[r²SCAN] half-Heusler YNiBi in F-43m, temperature: 300: lattice thermal conductivity κ_L in the c direction at 300 K from the phonon BTE with the r2SCAN functional = 7.40 W/m·K
[r²SCAN] MgAlAsSe in R3m, temperature: 300, grain: 20: lattice thermal conductivity κ_L in the c direction at 300 K from the phonon BTE with the r2SCAN functional = 22.67 W/m·K
[r2SCAN+rVV10] orthorhombic WAuCuTe₄ in I222, temperature: 300: lattice thermal conductivity κ_L in the c direction at 300 K from the phonon BTE with the r2SCAN functional = 0.98 W/m·K
[r2SCAN+rVV10] MgHg2ZnSe4 in I-42m, temperature: 300: lattice thermal conductivity κ_L in the c direction at 300 K from the phonon BTE with the r2SCAN functional = 0.61 W/m·K
[r2SCAN+rVV10] rhombohedral MgPo (magnesium polonide) in R-3m, temperature: 300: lattice thermal conductivity κ_L in the c direction at 300 K from the phonon BTE with the r2SCAN functional = 1.86 W/m·K
[r²SCAN] orthorhombic Y₃O₄Br in Cmcm, temperature: 300: lattice thermal conductivity κ_L in the c direction at 300 K from the phonon BTE with the r2SCAN functional = 5.18 W/m·K